DFT results

CuSi (P6_3/mmc) by RPA@r2SCAN => energy relative to the Immm structure 408.1 meV/atom